We ran LDA on monoclinic PtSeS (space group P2/m) (remark: doubtful: it includes the strain energy of another functional's geometry) and found that its energy of mixing from PtS2 and PtSe2 in the R-3m structure is 4.199 meV/atom.
We ran LDA on monoclinic Pt<sub>2</sub>Se<sub>3</sub>S (space group P2/m) (remark: doubtful: it includes the strain energy of another functional's geometry) and found that its energy of mixing from PtS2 and PtSe2 in the R-3m structure is 2.860 meV/atom.